r2SCAN+rVV10 predicts that CuHgSCl (Pbam) has a density of 6.41 g/cm³, an energy above competing phases of 0 meV/atom and a cohesive energy of 2.83 eV/atom. Measurements on CuHgSCl (orthorhombic) find a density of 6.16 g/cm³ (295 K, from X-ray cell).
DFT-r2SCAN predicts that RbAcHgTe3 (Cmcm) has a density of 6.14 g/cm³, an energy above competing phases of -2 meV/atom and a cohesive energy of 3.18 eV/atom.
r2SCAN+U gives Sr$_{2}$La$_{4}$Ni$_{3}$O$_{11}$ (Immm) a formation energy of -2.8 eV per atom.
DFT-r2SCAN predicts that Gd2Pb (P63/mmc) has a bulk modulus of 56 GPa, a shear modulus of 30 GPa and a Young's modulus of 77 GPa.
r2SCAN+rVV10 predicts that LaPtSb (P6$_{3}$mc) has a volume of 25 Å³ per atom.
r2SCAN+U gives Rb$_{2}$AgNiF$_{6}$ (I4/mmm) a largest atomic moment of 1.62 μB, a magnetisation of 0.08 T and a lead of parallel spins over the best other order of 7 meV per magnetic atom.
r2SCAN+U gives Tl$_{2}$Mn$_{3}$F$_{12}$ (R$\bar{3}$m) (remark: the magnetic order is undecided) a net magnetic moment of 0.6 μB per atom.
r2SCAN+D4 gives alpha-GaO(OH) (Pnma) a computed band gap of 4.4 eV. As measured, GaO(OH) (α, orthorhombic, Pnma) has an optical gap of 5.27 eV (direct allowed, sol-gel film on quartz annealed at 300 C, UV-VIS absorption).
PBEsol with the coupling to phonons predicts that LiScMgPt (F$\bar{4}$3m) has a Sommerfeld coefficient γ of 12.09 mJ/(mol K²).
DFT-r2SCAN predicts that Zn4Fe4N7 (F-43m) has a density of 5.27 g/cm³, an energy above competing phases of 141 meV/atom, a cohesive energy of 3.82 eV/atom and a states at Fermi level of 0.43 per eV per atom.
DFT-HSE06 predicts that LiOH·H$_{2}$O (Cm) has a computed band gap of 6.5 eV.
r2SCAN+rVV10 gives Ag$_{2}$Au$_{4}$S$_{3}$ (Pnn2) a volume of 22 Å³ per atom.
DFT-r2SCAN gives Eu$_{2}$BrClF$_{2}$ (P4/nmm) (remark: the magnetic order is undecided) a largest atomic moment of 6.77 μB, a magnetisation of 0.00 T and a lead of parallel spins over the best other order of 0.0 meV per magnetic atom.
r2SCAN+U gives Li3FePtO5 (P21/m) a formation energy of -1.7 eV per atom.
DFT-r2SCAN gives Ho5Tl3 (I4/mcm) (remark: 4f moments left out) a net magnetic moment of 0.1 μB per atom.
PBEsol, fully quasi-harmonic predicts that Cu2TiGa (Fm-3m) has a mean linear thermal expansion at 300 K in the full quasi-harmonic approximation by PBEsol of 14.3 10⁻⁶/K.
r2SCAN+U gives AlCrVO$_{7}$ (P1) a volume of 12 Å³ per atom.
DFT-r2SCAN gives NaTlS2 (I-42d) a density of 4.34 g/cm³, an energy above competing phases of -4 meV/atom and a cohesive energy of 2.96 eV/atom.
DFT-r2SCAN predicts that Zr$_{3}$Fe$_{4}$Ge$_{4}$ (I4/mmm) (remark: the magnetic order is undecided) has a largest atomic moment of 2.76 μB, a magnetisation of 0.70 T, a size of the spin polarisation at Fermi level of 7 % and a lead of parallel spins over the best other order of 3 meV per magnetic atom.
DFT-r2SCAN gives CuNi6O8 (Immm) a density of 6.39 g/cm³, an energy above competing phases of 18 meV/atom, a cohesive energy of 4.71 eV/atom and a states at Fermi level of 0.11 per eV per atom.
DFT-r2SCAN gives KMoReO6 (P4/nmm) (no spin) a volume of 13 Å³ per atom.
HSE06+D3 predicts that PbLa$_{2}$Se$_{4}$ (I$\bar{4}$2d) has a formation energy of -1.9 eV per atom.
DFT-r2SCAN gives KGd(SeO4)2 (P-3m1) a formation energy of -1.6 eV per atom.
DFT-r2SCAN predicts that Tc3Al (Fm-3m) has a density of 9.43 g/cm³, an energy above competing phases of 174 meV/atom, a cohesive energy of 5.76 eV/atom and a states at Fermi level of 0.98 per eV per atom.